Calculations on rhombohedral Y3InO6 [R-3] with r2SCAN0 yield an average volume per atom of 14.3 Å³ per atom.